Calculated properties

Crystal	Symmetry	Case	Functional	Remark	Result
alpha-Al₂O₃	R-3c, no. 167	pair made of a N-for-O substitution and a Ga-for-Al substitution	hybrid DFT (HSE06)	-	total spin moment for q = +3 0 μ_B; total spin moment for q = +2 1 μ_B; total spin moment for q = 0 1 μ_B; total spin moment for q = -1 0 μ_B
C12H12BIN8Pb	P-1	-	hybrid DFT (HSE06)	-	theoretical monolayer band gap 4.62 eV
CsTmS₂	R-3m, no. 166	P-for-S substitution, growth conditions giving the lowest defect formation energy	r²SCAN+rVV10 with HSE06 band edges	-	formation energy for E_F in the middle of the band gap 1.49 eV
MgCd3Te4	I-42m	interstitial H, in the growth that favours it most	r²SCAN+rVV10 with HSE06 band edges	-	ΔE_f(q = +1) with the Fermi energy at the VBM 1.07 eV; ΔE_f(q = -1) with the Fermi energy at the VBM 3.34 eV
YF₃	P-3c1, no. 165	native Y interstitial, growth conditions giving the lowest defect formation energy	r²SCAN with HSE06 band edges	-	formation energy for E_F in the middle of the band gap -1.53 eV
MgBeS2	I-42d	Mg on Be's site	r²SCAN with HSE06 band edges	-	charge-state transition level (+/0) referenced to the VBM 0.03 eV; charge-state transition level (+/0) under the CBM 4.15 eV
dolomite-type BaTi(BO₃)₂	-	Sm-for-Ba substitution	r²SCAN with HSE06 band edges	further charges may be stable; The perfect crystal gains by a distortion that a defect or a carrier set off in another calculation, so it is probably unstable at 0 K, and these numbers are for the undistorted form	number of unpaired spins in the +1 charge state (4f electrons not counted) 0.00; number of unpaired spins in the 0 charge state (4f electrons not counted) 1
C18H32CdN6O8	C2	F on O's site, site 4c at 0.07 0.29 0.31	hybrid DFT (HSE06)	-	charge-state transition level (+/0) referenced to the VBM 3.51 eV; charge-state transition level (+/0) under the CBM 2.77 eV; charge-state transition level (0/-) referenced to the VBM 5.00 eV; charge-state transition level (0/-) under the CBM 1.28 eV
cubic Mg₂Ge	-	Ge–Mg antisite pair, charge: 0	DFT (r2SCAN)	-	E_f (close antisite pair) 4.65 eV
Ca₆GaN₅	P6₃/mcm, no. 193	Si-for-Ga substitution	r²SCAN with HSE06 band edges	-	charge-state transition level (+/0) referenced to the VBM 1.60 eV; charge-state transition level (+/0) under the CBM 0.03 eV
ordered In₀.₅Al₀.₅N	Pna2₁, no. 33	O-for-N substitution, 4a position, fractional coordinates 0.06, 0.6, 0.35, equilibrated with the crystal's decomposition phases	r²SCAN with HSE06 band edges	-	ΔE_f(q = +1) with the Fermi energy at the VBM -1.72 eV; ΔE_f(q = 0) with the Fermi energy at the VBM 1.02 eV
ScSe2	C2/m	(201) surface, ending in Se over Se and Sc	DFT (r2SCAN)	-	surface energy σ 0.50 J/m^2